First-principles data

* non-crystalline InGaZnO₄, O atom (bonded to 2 In, 1 Ga and 1 Zn; 3.33 Å from the defect) at interstitial H (charge -1; as H on metal; nearest metals Zn at 1.6 Å, Zn at 1.8 Å, In at 2.7 Å, In at 2.7 Å and Zn at 3.2 Å): DFT (r2SCAN) (remark: such values missed their lab check; a learned potential made the glass; usually not the lowest form at this charge; includes a lasting rearrangement of the glass) ¹⁷O quadrupole coupling constant (C_Q) 1.97 MHz, EFG tensor asymmetry 0.45